Computed values

Crystal, System, Theory, Remark, Transition-state energy relative to the gas-phase reactant [eV]
H2O2* → OOH* + H* on Ir(111) already carrying 7.8 × 10¹⁴ CO/cm², supercell area of 1.03 nm², r2SCAN+rVV10//rev-vdW-DF2, "the same calculation in rev-vdW-DF2 missed its lab check on clean surfaces' barriers; the layer rearranges into a higher form than its reference, and a lower one may exist; any barrier to entering the layer is left out", 0.02
the reaction Mo(CH2CHCH2)4* → Mo(CH2CHCH2)3* + CH2CHCH2* on Mo(110) precovered with 11.4 H per nm², 1.75 nm² cell, optB88-vdW//rev-vdW-DF2, the same calculation in rev-vdW-DF2 missed its lab check on clean surfaces' barriers; any barrier to entering the layer is left out, -0.22
the reaction Co(CO)4* → Co(CO)3* + CO* on Co/Si-terminated CoSi(100) precovered with 12.8 H per nm², 1.17 nm² cell, rev-vdW-DF2, this method missed its lab check on clean surfaces' barriers; further bonds break past the saddle, -1.13
reaction Rh(cod)(Cp)* → Rh(cyclo[CCHCHCHCH])(cod)* + H* on Rh(111) precovered with 7.6 CO per nm², "1.57 nm² cell, cod: 1,5-cyclooctadiene", RPBE//rev-vdW-DF2, any barrier to entering the layer is left out, 1.02
CH3OH* → CH3O* + H* on Ru(0001) at a p-cymene precoverage of 0.6 nm⁻², "1.59 nm² cell, cymene: p-cymene", optB88-vdW//rev-vdW-DF2, the same calculation in rev-vdW-DF2 missed its lab check on clean surfaces' barriers; any barrier to entering the layer is left out, -0.01
the reaction SiH3Cl* → SiH2Cl* + H* on Si-terminated C54-TiSi2(111) precovered with 4.4 CH3CH(CH3)O per nm², 1.36 nm² cell, optB88-vdW//rev-vdW-DF2, "the same calculation in rev-vdW-DF2 missed its lab check on clean surfaces' barriers; the layer has a lower arrangement that the search missed; the surface itself rearranges; counts from the reactant's rearranged layer; the top may be too high, as its layer is in a higher form than the reactant's; the search may have missed a lower arrangement of the layer; any barrier to entering the layer is left out", 0.32
the reaction Ni(dmap)2* → Ni(CH3N(CH3)CH2C(CH3)O)(dmap)* + H* on Al/Ni-terminated NiAl(110) precovered with 1.2 dmap per nm², "1.64 nm² cell, dmap: 1-dimethylamino-2-propoxide", RPBE//rev-vdW-DF2, the layer has a lower arrangement that the search missed; the search may have missed a lower arrangement of the layer; any barrier to entering the layer is left out, 2.45
the reaction SiI3OCH(CH2N(CH3)2)(CH3)* → SiI2OCH(CH2N(CH3)2)(CH3)* + I* on Ni/Si-terminated NiSi(010) (axes b < a < c), -, r2SCAN+rVV10//rev-vdW-DF2, the same calculation in rev-vdW-DF2 missed its lab check; it probably has a faster way to split, -1.74